Within WC, MgZr<sub>2</sub>Rh (space group P4mm) is found to have an E<sub>f</sub> of -0.40 eV atom⁻¹.
BeInAlSe<sub>4</sub> (space group I-4) was studied in r²SCAN, where its E<sub>f</sub> equals -0.88 eV atom⁻¹.